Simulation summary

Y10Ga2TeS7 (Pm) by GGA-PBEsol -> computed electronic band gap 0.00 eV